orthorhombic SiPb in Iba2, #45 | DFT (PBEsol) | density of states within about 0.2 eV of the Fermi energy 0.304 states/eV per atom
Nb3Mo3PtAl in R3 | DFT (PBEsol) (remark: doubtful: the average over energy may be far from the value at the Fermi level itself, and can even change the other way) | density of states within about 0.2 eV of the Fermi energy 1.199 states/eV per atom
In3Al2N3P2 in R3m | AM05 | density of states within about 0.2 eV of the Fermi energy 0.064 states/eV per atom
tetragonal ZrTiMo in I4mm, #107 | optB88-vdW | density of states within about 0.2 eV of the Fermi energy 1.534 states/eV per atom | average v_F 2.405 10⁵ m/s
Zr4N in Cmmm | r2SCAN+rVV10 | density of states within about 0.2 eV of the Fermi energy 0.583 states/eV per atom
orthorhombic SrAl2GaGe in Imm2, #44 | optB86b-vdW | density of states within about 0.2 eV of the Fermi energy 0.339 states/eV per atom
hexagonal Sr2NiCuSb2 in P-6m2, #187, biaxially strained by -1.2% in the (0001) plane | r2SCAN+rVV10 | density of states within about 0.2 eV of the Fermi energy 0.467 states/eV per atom | ΔE vs. the undeformed cell 3.623 meV/atom | direction-averaged in-plane stress σ_ip (positive for tension) -2.049 GPa
BaPtZn in P63/mmc | DFT (PBEsol) (remark: doubtful) | density of states within about 0.2 eV of the Fermi energy 0.502 states/eV per atom